Simulation summary

## MgCd3Ta2Pd18 (I4mm)
HSE06 results
density of states N(E) averaged over approximately E_F ± 0.4 eV: 0.398 states/eV per atom

## La2Au3Sn6 (I4mm), on the lattice of La2Cu3Sn6
r2SCAN results
density of states N(E) averaged over approximately E_F ± 0.4 eV: 0.361 states/eV per atom

## V4ZrS10 (P-3m1)
TASK results
density of states N(E) averaged over approximately E_F ± 0.4 eV: 0.394 states/eV per atom
spin polarization around the Fermi energy: 87.82 %
largest local spin magnetic moment μ_spin: 1.376 Bohr magnetons

## Ge6PbSe8 (R-3)
rev-vdW-DF2 results
density of states N(E) averaged over approximately E_F ± 0.4 eV: 0.387 states/eV per atom

## molybdenum dioxide (Pa-3)
WC results
density of states N(E) averaged over approximately E_F ± 0.4 eV: 0.471 states/eV per atom
spin polarization around the Fermi energy: 27.33 %
largest local spin magnetic moment μ_spin: 1.285 Bohr magnetons

## Nb4Co3PtSi8 (I-42m)
PBEsol results
density of states N(E) averaged over approximately E_F ± 0.4 eV: 0.577 states/eV per atom

## Pt5Ga3 (Pbam)
optB88-vdW results
density of states N(E) averaged over approximately E_F ± 0.4 eV: 0.300 states/eV per atom

## TaPtSi (Pnma), +1.5% (001) biaxial strain
r2SCAN results
density of states N(E) averaged over approximately E_F ± 0.4 eV: 0.474 states/eV per atom
E_strain: 7.311 meV per atom
avg. in-plane stress (+ = tension): 5.174 GPa

## Rb2LiNiF6 (Fm-3m), AFM stacking of FM (111) layers
PBEsol results
remark: doubtful
density of states N(E) averaged over approximately E_F ± 0.4 eV: 0.291 states/eV per atom

## CsV2S2O (P4/mmm)
HSE06 results
density of states N(E) averaged over approximately E_F ± 0.4 eV: 0.150 states/eV per atom
largest local spin magnetic moment μ_spin: 1.851 Bohr magnetons

## Fe2Co4AlIn (P4/nmm)
PBEsol results
density of states N(E) averaged over approximately E_F ± 0.4 eV: 0.561 states/eV per atom
spin polarization around the Fermi energy: -21.84 %
largest local spin magnetic moment μ_spin: 2.811 Bohr magnetons

## TlRuCrO6 (P-31c)
r2SCAN results
density of states N(E) averaged over approximately E_F ± 0.4 eV: 0.424 states/eV per atom
spin polarization around the Fermi energy: 74.19 %
largest local spin magnetic moment μ_spin: 2.273 Bohr magnetons
relative energy E_rel (reference: P312 ordering): 0.066 meV per atom